Crystal, Space group, System, Method, Remark, Electron effective mass [m0]
InGa₃Al₂N₆, No. 6, -, DFT (PBEsol), -, 0.18
Mo₃S₄Se₂, -, 2D sheet, GFN1-xTB (tight binding), -, 0.56
CsLiZnF4, P4/mmm, at 4 GPa, mBJ, -, 0.68
Bi₂S₃, -, 2D sheet, SCAN, -, 0.25
Ga3AlSb4, Pmm2, "+1.5% uniaxial strain along [010], other dimensions held", DFT (PBEsol), doubtful: the gap is so narrow that the bands may be inverted, 0.02
Te₂V₂O₉, No. 43, "biaxial ε_∥ = -1.5%, (001) plane", DFT (r2SCAN), -, 6.57
CSi₃O₈, No. 156, -, DFT (PBEsol), -, 0.61
Ba₄InNbO₈, No. 12, -, DFT (PBE), doubtful, 2.21
In2GaAlS6, P-6m2, -, DFT (PBEsol), -, 0.09
ordered Hf₀.₂₅Zr₀.₇₅S₂, No. 25, -, DFT (PBEsol), -, 0.24
Ca₂SrZr₃O₉, No. 123, -, DFT (PBE), -, 0.52
Y₃In₃AlGaN₈, No. 8, uniaxial strain ∥ [001]: +2.4%, r2SCAN+rVV10, -, 0.20
Pb₃SnTi₂O₉, No. 8, -, DFT (PBEsol), -, 1.33
YNbO₄, No. 65, -, DFT (PBE), -, 0.82
cubic perovskite CsCdF₃, -, "biaxial ε_∥ = -0.8%, (001) plane", PW91, -, 0.41
H₂CdGeO₄, No. 6, -, DFT (PBE), -, 0.25